compound; space group; system; method; remark; result
amorphous mixed oxide of indium, gallium and zinc in the atomic proportions 3:1:2; -; "O atom (bonded to 1 In, 1 Ga and 2 Zn; 2.79 Å from the defect) at an O vacancy holding two H (charge +2; as one H on metal and a hydroxyl; the missing O was bonded to 1 In, 1 Ga and 2 Zn; nearest metals Zn at 1.7 Å, Ga at 2.0 Å, Zn at 2.1 Å, In at 3.0 Å and Ga at 3.4 Å)"; r2SCAN; "not checked against measurements; a learned potential made the glass; includes a lasting rearrangement of the glass; without the cell's charged background, about 0.2 eV higher per unit of positive charge; with the core hole its sign may differ"; "initial-state O 1s core-level shift (CLS) from the mean O binding energy in the defect-free film 0.53 eV; initial-state O 1s core-level binding energy shift relative to the same atom in the defect-free structure 0.05 eV"
S substituting for Al at the metastable form of the coincidence interface of Al-terminated θ-CuAl2(001) with N-terminated WC-type TaN(0001); -; one solute atom per 1.08 nm², matched at 3:15 surface cells, rotated by 15°, TaN strained by 0.1% and -3.7%; RPBE; "not checked against measurements; an idealized interface, with no sites tried inside the TaN; the clean interface may be only metastable; a lower structure may exist"; lowest segregation energy, referenced to a substitutional site in bulk CuAl₂ (negative values favour segregation) -0.92 eV
slab model of the orthorhombic Pca21 HfO₂ (001) surface (free-standing, 6 cation layers); -; polar axis c, in-plane lattice relaxed, with areas as cut, with 1 × (OH⁻ added on the positive face and H⁺ added on the negative face) per 26 Å² cell; r2SCAN+rVV10; not checked against measurements; "specific surface energy (mean of both faces, relative to the crystal and free H2O at 0 K) 1.52 J m-2; E − E_ref (ref.: bulk monoclinic P21/c with isolated H₂O at 0 K) 459.7 meV per cation; ΔE_bulk of the parent phase relative to the m-phase (P21/c) 44.8 meV per cation"
(111) surface of silicon with one H atop every top-layer Si atom; -; "etch step Cl2(g) → Cl (on a further Si) + Cl (on a further Si), with the surface's Si-Si and Si-Si and Si-H parted (the first reaction of Cl2 near the Si-Si back bond of (*Si)2SiCl2; once the site has reacted with 1 HCl), 1.15 nm² cell"; r2SCAN+rVV10; -; "Cl-Cl distance at the transition state, a bond that the reaction breaks 2.44 angstrom; minimum possible magnitude of the TS imaginary frequency 356 cm⁻¹"
3C-SiC; F-43m; Hf on Si's site, neutral, 1e20 defects/cm³; r2SCAN + T-matrix and Boltzmann transport; this method missed its lab check; "average rate of phonon scattering by defects at 2 THz from bond-stiffness changes alone 0.20 ns⁻¹; average rate of phonon scattering by defects at 3 THz from bond-stiffness changes alone 1.1 ns⁻¹; average rate of phonon scattering by defects at 4 THz from bond-stiffness changes alone 4.2 ns⁻¹; average rate of phonon scattering by defects at 6 THz from bond-stiffness changes alone 47 ns⁻¹; average rate of phonon scattering by defects at 8 THz from bond-stiffness changes alone 130 ns⁻¹; average rate of phonon scattering by defects at 12 THz from bond-stiffness changes alone 29 ns⁻¹"
α-Al₂O₃ (0001) (hydroxylated, bridging OH: 15.3 nm⁻²); -; "surface Al atom (bonded to 5 O; 1.4 Å below the adsorbate-free surface's top heavy atom) beside intact adsorbed WF6, coverage 0.73 per nm²"; HSE06 ΔSCF on r2SCAN+rVV10 geometries; "its lab check passed, but had no case like this; its calibration, in a metal, may not carry over; a bond of the surface opens"; binding energy E_b of the aluminum 2p3/2 level with respect to the vacuum level of the surface without adsorbates (calibrated to one measured line) 77.94 eV
amorphous mixed oxide of indium, gallium and zinc in the atomic proportions 2:1:2; -; "O atom (bonded to 4 In; 3.21 Å from the defect) at interstitial H (charge +1; as a hydroxyl; nearest metals Zn at 2.5 Å, Zn at 2.5 Å, Zn at 2.5 Å, In at 2.6 Å and In at 2.7 Å)"; r2SCAN; "such values missed their lab check; a learned potential made the glass; the structure isn't a minimum in HSE06"; "C_Q(¹⁷O) -2.69 MHz; EFG tensor asymmetry 0.70"
RuAl; Pm3̄m, No. 221; tungsten at the aluminum position, rich limits set by the pure elements or spontaneous vacancies, ignoring other compounds; r2SCAN; not checked against measurements; "defect formation energy of dissolved W, Ru-rich chemical potentials, bulk W reference -1.16 eV; defect formation energy of dissolved W, Al-rich chemical potentials, bulk W reference 0.27 eV"
H abstraction from adsorbed cyclo[C(CH₂CH₃)CH₂CH₂CH₂CH] giving adsorbed cyclo[C(CH₂CH₃)CH₂CH₂CHCH] and adsorbed H on Ni-terminated δ-Ni₂Si(100) (b < a < c setting); -; -; RPBE//rev-vdW-DF2; not checked against measurements; Δ_rE for separately adsorbed species 0.40 eV
AlCl₃ on AlN(101̄0) with every top Al capped by one NH₂ and every top N capped by one H; -; coverage 1.08 per nm², intact; RPBE-D3//r2SCAN+rVV10; not checked against measurements; adsorption energy relative to ½ Al₂Cl₆ -1.62 eV
the gas-phase protolysis SiH2I2 + HCOOH → SiH2IOCHO + HI; -; -; CCSD(T)//ωB97X-D3(BJ); "the same calculation in ωB97M-V missed its lab check on activation energies; its basis overbinds saddles with such heavy atoms, so the barrier is probably too low"; H(TS) − H(separated reactants) at 298 K on the singlet (S = 0) surface 67.5 kJ mol⁻¹
a-In-Zn-O (cation ratio In:Zn = 2:1); -; "O atom (bonded to 2 In and 2 Zn; 3.67 Å from the defect) at interstitial H (charge -1; as a hydroxyl; nearest metals Zn at 2.6 Å, In at 2.7 Å, In at 2.8 Å, Zn at 2.9 Å and In at 3.1 Å)"; r2SCAN; "not checked against measurements; a learned potential made the glass; it may ionize in a larger cell; metals trap two of the electrons, and in HSE06 such forms are almost never as stable as charge +1; without the cell's charged background, about 0.2 eV higher per unit of positive charge; with the core hole its sign may differ"; "initial-state O 1s core-level shift (CLS) from the mean O binding energy in the defect-free film 0.04 eV; initial-state O 1s core-level binding energy shift relative to the same atom in the defect-free structure -0.02 eV"